{"compound": "reaction Cu(hfac)(vtms)* → Cu(hfac)* + vtms* on Al-terminated θ-CuAl2(001) precovered with 15.9 Al per nm²", "system": "1.83 nm² cell, hfac: hexafluoroacetylacetonate, vtms: vinyltrimethylsilane, SiC5H12", "method": "RPBE//rev-vdW-DF2", "remark": "the surface itself rearranges; a bond is so stretched that an adsorbate may be little more than its pieces; an adsorbed state may be short-lived; it may split as it lands; only an estimate, as no saddle converged; further bonds break past the saddle", "E_a from the adsorbed reactant [eV]": 0.16}
{"compound": "free pair of neutral fluorine and krypton atoms", "system": "sign convention: + for a positive Kr end, state: lowest found", "method": "scalar-relativistic r2SCAN", "dipole moment function μ(R) at R = 1 Å [D]": 0.02, "dipole moment function μ(R) at R = 1.1 Å [D]": -0.18, "dipole moment function μ(R) at R = 1.2 Å [D]": -0.44, "dipole moment function μ(R) at R = 1.3 Å [D]": -0.62, "dipole moment function μ(R) at R = 1.4 Å [D]": -0.31, "dipole moment function μ(R) at R = 1.5 Å [D]": 0.31}
{"compound": "BSG oxide with a 4:15 B-to-Si atomic ratio (simulation cell Si₃₀B₈O₇₂)", "system": "one H2 molecule, at one supercell's bottleneck, ringed by 7 Si and 7 O atoms and centred 2.06 Å from the nearest atom of the empty host, with a closest H–O contact of 2.16 Å", "method": "transition-state theory on r2SCAN+rVV10", "remark": "not checked against measurements; the glass is a bond-switching model; uncertain by an order of magnitude or more; a real film may be far more permeable", "log10 of that cell's dilute-gas permeability in mol/(m s Pa) at 25 °C": -20.0, "log10 of that cell's dilute-gas permeability in mol/(m s Pa) at 200 °C": -17.4, "log10 of that cell's dilute-gas permeability in mol/(m s Pa) at 400 °C": -16.1, "log10 of that cell's dilute-gas permeability in mol/(m s Pa) at 900 °C": -14.6}
{"compound": "Si(100)-2×1 fully covered by Cl-Si-Si-Cl dimers", "system": "one impact of a neutral 5 eV Cl atom, incident along the normal, aimed at a point 0.1 Å from the highest Si atom, on a line that passes 0.75 Å from Cl 1.9 Å above the top and 0.10 Å from Si at the top, slab at 0 K, at the moment of the greatest force on the projectile", "method": "r²SCAN", "remark": "not checked against measurements; one trajectory, not a mean", "PE vs. resting slab + distant projectile [eV]": 2.29}
{"compound": "missing O atom with 2 H atoms added, near the boundary of amorphous Al₂O₃ on amorphous InGaZn₄O₇", "system": "within non-crystalline InGaZn₄O₇, 2.2 Å from interface no. 1", "method": "r²SCAN", "remark": "one site in one model; the passivant doesn't stay bonded at the defect; this method missed its lab check", "O–H interatomic distance, q = +4 [Å]": 0.984, "ω_e of the O-H stretch, charge state +4 [cm^-1]": 3381, "anharmonic O–H stretch-mode frequency at charge state +4 [cm^-1]": 3114, "harmonic O-D stretch wavenumber at charge state +4 [cm^-1]": 2462, "anharmonic stretch wavenumber of the O-D bond, charge +4 [cm^-1]": 2320}
{"compound": "fcc Ir Σ9 (221)[11̄0] symmetrical tilt grain boundary containing S", "system": "substituted for Ir, areal solute concentration 1.13 atoms/nm²", "method": "r2SCAN + Landauer transport", "remark": "this method missed its lab check on pure metals' clean boundaries; may not be converged", "solute-induced increase in specific grain boundary resistance [fΩ m²]": 0.050, "RA [fΩ m²]": 0.684, "mean electron reflectivity [%]": 57.2, "G/A (Landauer) [×10¹⁵ S/m²]": 0.8369}
{"compound": "a free-standing (101) film of 3 cation layers cut from tetragonal (P42/nmc) HfO2", "system": "indexed on a 3.6 × 3.6 × 5.2 Å cell, bare", "method": "HSE06 on r2SCAN+rVV10 geometries", "remark": "not checked against measurements; the k-mesh can miss a band edge", "electron affinity (EA) based on the bulk conduction band edge, averaged over the top and bottom surfaces [eV]": 2.12}
{"compound": "an adlayer of EtCp on Co/Si-terminated CoSi(100)", "system": "1.56 nm² cell", "method": "rev-vdW-DF2", "remark": "not checked against measurements; lies above a mixture of thinner and denser layers in rev-vdW-DF2", "mean reaction energy per adsorbate for forming the adlayer from CH₄(g) and H₂(g), at 3.2 nm⁻² [eV]": 6.24}
{"compound": "amorphous Si₃N₄ film surface with NH₂ and NH site densities of 4.3 and 4.3 nm⁻², respectively", "system": "reaction N-H* + Ta(NtBu)(NMe2)3 → N-Ta(NtBu)(NMe2)2* + HNMe2 (Ta(NtBu)(NMe2)3 = (tert-butylimido)tris(dimethylamido)tantalum), simulation cell cross-section 1.16 nm²", "method": "rev-vdW-DF2//r2SCAN+rVV10", "remark": "r2SCAN+rVV10 missed its lab check on barriers; crowded by its periodic images; its edge-sharing tetrahedra may be unusually reactive; one patch of a glass that a learned potential made; the slab has a lower form", "E_a from the adsorbed state [eV]": 0.57, "transition-state energy relative to the separated reactants [eV]": -0.41}
{"compound": "tetragonal (P42/nmc) Hf0.5Zr0.5O2 with Mg on 3.12% of the cation sites and compensating vacancies on 1.56% of the O sites", "system": "clamped to the polar phase's (001) plane at -3% biaxial strain, in its own lowest orientation, one quasi-random Zr16Hf15MgO63 cell", "method": "r²SCAN", "remark": "the same calculation in r2SCAN+rVV10 missed its lab check", "average clamped static dielectric constant": 49.6, "total (electronic + ionic) out-of-plane dielectric constant at fixed strain, with the fourfold axis normal to the film": 18.0, "smallest principal component of the clamped static dielectric tensor": 18.0, "intermediate principal static dielectric constant at constant strain": 54.9, "largest principal static dielectric constant at fixed strain": 75.9}
{"compound": "cyclo[CH(SiI)CHCHCHCH]* → cyclo[CH(Si)CHCHCHCH]* + I* on Si-terminated C54-TiSi₂(111)", "method": "RPBE//rev-vdW-DF2", "remark": "not checked against measurements", "reaction energy for separately adsorbed reactants and products [eV]": 0.07}
{"compound": "reaction 3 MoI4(g) + 1/2 Si2Cl6(g) + 3/2 H2(g) → Mo3Si(s) + 6 I2(g) + 3 HCl(g)", "method": "rev-vdW-DF2", "remark": "this method missed its lab check, putting depositions too far uphill", "electronic reaction energy ΔE_r [eV]": 3.86, "free energy change of the reaction at 200 °C, 1 bar of each gas [eV]": 1.67, "free energy change of the reaction at 300 °C, 1 bar of each gas [eV]": 1.24, "free energy change of the reaction at 400 °C, 1 bar of each gas [eV]": 0.82}
{"compound": "gaseous TiCl(NMe2)", "system": "name: chloro(dimethylamido)titanium", "method": "ωB97M-V//ωB97X-D3(BJ)", "remark": "a ground state's spin is unsure", "anion relaxation energy (E_relaxed − E_neutral geometry) [eV]": -0.13}
{"compound": "the gas-phase protolysis TaI5 + HCOOH → Ta(HCOO)I4 + HI", "method": "ωB97X-D3(BJ)", "reaction entropy ΔS_r (298 K, 1 bar) [J/(mol K)]": -21.4, "reaction zero-point energy change ΔE_ZPE [kJ mol⁻¹]": -12.7}
{"compound": "non-crystalline Ga-Zn oxide of metal composition Ga:Zn = 1:2", "system": "Ga atom (neighbours O at 1.84, 1.84, 1.84 and 1.90 Å; nearest metal Zn at 2.99 Å; 3.62 Å from the defect) at an O vacancy holding one H (charge 0; as H on metal; the missing O was bonded to 3 Ga; nearest metals Ga at 1.7 Å, Ga at 1.9 Å, Ga at 2.1 Å, Zn at 2.6 Å and Zn at 3.4 Å)", "method": "HSE06 on r2SCAN geometries", "remark": "not checked against measurements; a learned potential made the glass; it may ionize in a larger cell; this method's Ga and In couplings were 30 to 70% too small in two measured radicals; the isotropic part lacks core polarization; this form is never the stable one in HSE06", "isotropic average Tr(A)/3 of the ⁶⁹Ga hyperfine tensor [MHz]": 68.3, "smallest-magnitude ⁶⁹Ga A-tensor principal value [MHz]": 65.6, "intermediate-magnitude ⁶⁹Ga A-tensor principal component [MHz]": 65.8, "largest-magnitude principal component of the gallium-69 hyperfine interaction [MHz]": 73.5}
{"compound": "Ruddlesden-Popper Ca3Zr2O7", "system": "(001) film at -2% biaxial strain, space group Cmc21", "method": "r2SCAN+rVV10", "remark": "not checked against measurements", "total-energy difference (strained minus stress-free cell) [meV per formula unit]": 149.4, "mean in-plane stress (positive for tension) [GPa]": -5.8}